Calculated properties

H2 adsorbed on Al-terminated Al3Ti(110) precovered with 6.4 I per nm² (1.4 nm² cell) was studied in rev-vdW-DF2 (remark: the layer has a lower arrangement that the search missed), where its H–H bond length in the adsorbate equals 0.75 Å. Within HSE06 ΔSCF on r2SCAN+rVV10 geometries, a C atom (in a molecule with no bond to the surface; bonded to O and 3 C) of intact adsorbed tBuOH on OH-terminated amorphous SiO2 (4.1 OH nm⁻²) (coverage = 0.69/nm2) (remark: not checked against measurements; one small patch, and a learned potential made the glass; the surface is metastable, as it has a lower form) is found to have a core-level C 1s binding-energy shift (relative to C bonded to O and 3 C in gaseous tBuOH) of 0.13 eV. An O atom (bonded to 3 In; to 4 In without the defect; 2.33 Å from the defect) at an O vacancy (charge +2; the missing O was bonded to 4 In; nearest metals In at 2.2 Å, In at 2.2 Å, In at 2.4 Å, In at 2.4 Å and In at 3.0 Å) in amorphous In-Zn oxide (In:Zn = 5:1) was studied in HSE06 on r2SCAN geometries (remark: such values missed their lab check; a learned potential made the glass), where its NQCC C_Q for ¹⁷O equals 2.97 MHz. Within r2SCAN + T-matrix and Boltzmann transport, a Rh-for-C substitution in 4H-SiC (polytype 4H, site C(k), defect charge -1, Rh off-site after relaxation, scattering by free carriers excluded, direction-averaged) (remark: this method missed its lab check on dopants that give free carriers; the defect's scattering is probably a little low) is found to have a threshold defect concentration (10% decrease in lattice thermal conductivity κ_lat, 300 K) of 1.2e+18 per cm³ and a threshold defect concentration (50% decrease in lattice thermal conductivity κ_lat, 300 K) of 3.3e+19 per cm³. attack by H2O2, with retention of its O–O bond, that ruptures the W–O bond of a WO2(OH)-OWO2OH cluster representing WO3 in aqueous medium (with 3 extra explicit water molecules and 1 M etchant, route where the new group first attaches to the metal) was studied in r2SCAN-D4/SMD//B3LYP-D4 (remark: this method missed its lab check; includes the metal's uptake of water; the metal may hold too few waters; forms with a further bridge, which can be much lower, were left out), where its G(TS1) − G(separated reactants) for W–O formation at 25 °C equals -25.1 kJ mol⁻¹, its Gibbs energy change at 25 °C from the separated reactants to the first intermediate (bond uncleaved, metal bearing a new group other than water) equals -45.4 kJ mol⁻¹, its Gibbs free energy of the second transition state (H transfer) relative to the separated reactants at 25 °C equals -23.9 kJ mol⁻¹, its free energy of intermediate 2, with the bond unbroken and a new non-aqua ligand on the metal centre, relative to the isolated reactants at 25 °C equals -46.6 kJ mol⁻¹ and its relative Gibbs energy of TS3 (W-O scission and H transfer, 25 °C, separated reactants = 0) equals -34.7 kJ mol⁻¹. An O atom (bonded to 2 In and 2 Zn; 3.50 Å from the defect) at interstitial H (charge -1; as a hydroxyl; nearest metals Zn at 2.5 Å, Zn at 2.6 Å, In at 2.7 Å, In at 2.8 Å and In at 3.1 Å) in amorphous multicomponent oxide with In, Ga and Zn cations in a mole ratio of 1:3:6 was studied in LAK on r2SCAN geometries (remark: such values missed their lab check; a learned potential made the glass; metals trap two of the electrons, and in HSE06 such forms are almost never as stable as charge +1), where its NQCC C_Q for ¹⁷O equals -3.24 MHz. C-doped InN (P63mc, 2.78% of In sites substituted, 8.9×10²⁰ cm⁻³) (periodic array of neutral dopants, at the undoped r2SCAN lattice, site symmetry m) was studied in r2SCAN meta-GGA (remark: not checked against measurements), where its mean radius R1 of the first coordination shell of C equals 1.830 Å, its shortest distance from C to an atom in its first coordination shell equals 1.409 Å, its longest C nearest-neighbor bond length equals 3.082 Å, its off-site displacement of the carbon atom equals 0.69 Å, its average nearest-neighbor distance of the replaced atom in the undoped crystal equals 2.163 Å and its average relative lattice constant change expected on relaxing the supercell equals -0.344 %. The recoil ejection of N from the surface of clean Mo(110) surface after addition of 7.2 N/nm² (outermost N atom with 3 N-Mo bonds to the surface, 6.784 eV recoil along the outward surface normal, 0.84 nm² cell, 0 K, single trajectory) was studied in r2SCAN molecular dynamics, where its strongest attractive force pulling the nitrogen atom back towards the surface equals 6.37 eV/Å, its upward displacement of the N atom at maximum force equals 0.71 Å, its zenith angle of the direction of travel as the ejected N clears the surface equals 17 °, its lateral KE of the ejected N as it comes clear equals 0.02 eV, its instantaneous kinetic energy of the substrate atoms as the N breaks clear equals 0.25 eV and its largest slab-atom displacement at the moment the ejected N comes clear equals 0.26 Å. Within HSE06 hybrid DFT, interstitial H in Cu2O in Pn-3m (net spin 1 μB at charge 0 and 0 μB at charge -1, in a metastable form at charge 0) is found to have a configuration coordinate displacement ΔQ for the 0/-1 transition of 6.93 amu^½ Å and a maximum displacement of any atom between the q = 0 and q = -1 geometries of 0.84 Å. the second transition state in the aqueous oxidation of the Si-Si bond of Si(OH)3-SiH2CH3 (a cluster model of carbon-doped silicon) by H2O2 (3 further explicit waters, etchant at 1 mol/L, multistep oxidation; at this point: Si-O forms, Si-Si breaks, O-O breaks and H transfer) was studied in B3LYP-D4/C-PCM, where its length of the Si–Si bond to the leaving group equals 2.451 Å and its imaginary frequency magnitude equals 464 cm-1. gas-phase ligand exchange between GaH2(C2H5) and SiH4 to form GaH3 and SiH3CH2CH3 was studied in ωB97X-D3(BJ), where its reaction entropy ΔSr (298 K, 1 bar) equals -1.7 J/(mol K) and its zero-point energy correction to the reaction enthalpy equals 0.4 kJ mol⁻¹. Within TASK, an O-vacancy complex with 2 N in place of 2 neighboring O, near the interface between amorphous ZrO2 and the amorphous Al2O3 beneath it (0.1 angstroms inside the Al2O3 (amorphous) from interface 1) (remark: one site in one model; involves a charge at which two N have bonded as N2 or its anion; a nearby site is lower; a lower state of another sort isn't counted; the defect moves or rebonds away from this site; includes a wider rearrangement of the stack; the same calculation in HSE06 missed its lab check) is found to have an Et − Ev (+2/0), a-ZrO2 of 2.43 eV. Within HSE06 hybrid DFT, interstitial H in amorphous In-Sn oxide (In:Sn = 5:1) (155-atom sample no. 3, Fermi level at the conduction band minimum, against ½H2) (remark: a learned potential made the glass; not checked against measurements; includes a lasting rearrangement of the glass) is found to have a minimum E_form over sites (q = -1, hydroxyl next to 2 trapped electrons) of -0.05 eV. a bilayer of PtSSe (S-Pt-Se from the bottom) on PtSSe (Se-Pt-S from the bottom) in AcB AcB stacking (sites lettered from the bottom, anions in capitals) was studied in r2SCAN+rVV10 (remark: not checked against measurements), where its valence-band maximum (VBM) energy referenced to the upper vacuum level, at a fraction 0.23 of the path from Γ to K equals -5.100 eV, its VBM weight on layer 1 from the bottom equals 50 %, its VBM weight on layer 2 from the bottom equals 50 %, its vacuum-aligned CBM at fractional position 0.83 along Γ→K (top-side vacuum reference) equals -4.384 eV, its share of the CBM partial charge density in layer 1 from the bottom equals 50 % and its share of the CBM partial charge density in layer 2 from the bottom equals 50 %. O hopping between interstitial positions in zincblende CdTe in F-43m, no. 216 (path: the lowest for long-range travel, charge 0) was studied in r2SCAN meta-GGA (remark: a rival form or path lies close; not checked against measurements), where its activation volume for migration (positive when the barrier increases with pressure) equals -3.6 Å^3, its minimum ∂Em/∂ε_biax over orientations, (001) plane, tensile strain positive equals -12 meV/%, its rate of change of the diffusion barrier with equibiaxial tensile strain in the (001) plane, highest value over orientations equals 41 meV/%, its smallest signed change in migration barrier per unit tensile strain over all orientations, uniaxial stress along [110] equals -6 meV/% and its upper limit over orientations of the slope of hopping barrier versus tensile strain, uniaxial loading along [110] equals 28 meV/%. Within HSE06 hybrid DFT, the S–Li complex (S_O–Li_Ga) in β-Ga2O3 (lowest formation energy configuration for each q) (remark: not checked against measurements) is found to have a (0/-2) charge transition level above the VBM at -1.5% hydrostatic volume change of 2.560 eV, a (0/-2) charge transition level above the VBM at +1.5% hydrostatic volume change of 2.516 eV, a thermodynamic transition level ε(0/-2) relative to the valence band maximum under -2% biaxial strain in the (001) plane of 2.572 eV, a thermodynamic transition level ε(0/-2) relative to the valence band maximum under +2% biaxial strain in the (001) plane of 2.417 eV and a (0/-2) charge transition level above the VBM at +1% strain under uniaxial stress along [100] of 2.562 eV. Within r2SCAN+rVV10, the band of the antisymmetric Ge-H stretch of GeH3 bonded to Si (2 modes per cell) at the reacting site after the step GeH4(g) → GeH3* + H* (at an adatom and the nearest rest atom (bare Si and bare Si)) on clean silicon (111)-2×2 with adatoms (in-plane cell area of 1.5 nm²) (remark: not checked against measurements; the product may have lower forms) is found to have an integrated IR absorption intensity per cell, polarised along the surface normal of 2.8 km/mol. An O atom (of a hydroxyl; neighbours Zn at 2.04 Å (which has 4 O), In at 2.19 Å (5 O), In at 2.48 Å (6 O); H at 0.981 Å; 0.98 Å from the defect) at interstitial H (charge -1; as a hydroxyl; nearest metals Zn at 2.6 Å, In at 2.7 Å, In at 3.0 Å, In at 3.1 Å and In at 3.1 Å) in amorphous In-Ga-Zn oxide (In:Ga:Zn = 2:1:1) was studied in r2SCAN ΔSCF (remark: a learned potential made the glass; metals trap two of the electrons, and in HSE06 such forms are almost never as stable as charge +1; includes a lasting rearrangement of the glass; without the cell's charged background, about 0.2 eV higher per unit of positive charge), where its O 1s core-level binding energy shift relative to the O average in the defect-free film equals 1.41 eV. Within RPBE on r2SCAN geometries, a La-for-Cu substitution in CuAl2 in I4/mcm, no. 140 (rich limits from the elemental reference phases or the onset of spontaneous vacancy formation, neglecting secondary compound phases) (remark: not checked against measurements; the whole cell distorts, so it may depend on the cell's size) is found to have a defect formation energy of dissolved La, Cu-rich chemical potentials, bulk La reference of 2.61 eV and a defect formation energy of dissolved La, Al-rich chemical potentials, bulk La reference of 2.16 eV. An O atom (bonded to 2 In and 1 Ga at 1.80 to 2.18 Å) in amorphous multicomponent oxide with In, Ga and Zn cations in a mole ratio of 3:2:1 (undefected host, quenched structure no. 8) was studied in r2SCAN meta-GGA (remark: such values missed their lab check; a learned potential made the glass), where its NQCC C_Q for ¹⁷O equals 5.28 MHz and its quadrupole asymmetry parameter η equals 0.54. A surface Hf atom (bonded to 6 O, and to N of the adsorbate; 1.8 Å below the adsorbate-free surface's top heavy atom) beside the adsorbed product of the step O-Sn(NMe2)3* + H2O → O-Sn(NMe2)2(OH)* + HNMe2 (earlier: Sn(NMe2)4 binds at O-H and loses NMe2 as HNMe2) on monoclinic HfO2(-111) hydroxylated to 2.3 bridged and 2.3 terminal OH groups/nm² (coverage = 0.76/nm2) was studied in PBEsol ΔSCF on r2SCAN+rVV10 geometries (remark: its lab check passed, but had no case like this; its calibration, in a metal, may not carry over; the product may have lower forms; less sure for a transition metal in a compound), where its EB(Hf 4f7/2) (adsorbate-free surface E_vac = 0, calibrated to one experimental line) equals 21.04 eV. Ag diffusion by exchange with a vacancy in TiSi in Pnma, no. 62 (substituting for Si, with an Si vacancy partner, cell setting b < c < a, rich conditions bounded by the elemental phases or by spontaneous vacancy formation, other compounds neglected) was studied in RPBE on r2SCAN geometries (remark: the same calculation in r2SCAN missed its lab check; an upper bound; diffusion in real samples may be far faster), where its Ti-rich activation energy for diffusion via equilibrium vacancies equals 3.82 eV and its Si-rich activation energy for diffusion via equilibrium vacancies equals 5.30 eV. Within r2SCAN ΔSCF on r2SCAN+rVV10 geometries, an S atom (bonded to 3 Co of the surface) of reacted COS (split into CO (on Co) and S (on Co)) on uncovered (0001) face of cobalt (coverage = 1.19/nm2) (remark: its lab check passed, but had no case like this; other products may be lower) is found to have a S 2p3/2 BE (vs. EF, one-point calibration to experiment) of 160.85 eV. The ligand transfer F* + B(CH3)3 → CH3* + BF(CH3)2, which hands CH3 to a top Al atom (originally bonded to 2 O and 2 F) on amorphous Al2O3 with 7.2 F/nm² (surface area of 1.11 nm² per cell) was studied in HSE06-D3(BJ)//r2SCAN+rVV10 (remark: not checked against measurements; one patch of a glass that a learned potential made; the surface is metastable, as it has a lower form), where its energy of the most stable bound state found, relative to the separated reactants equals -0.63 eV and its ΔE (most strongly bound state found → separated products) equals 0.83 eV.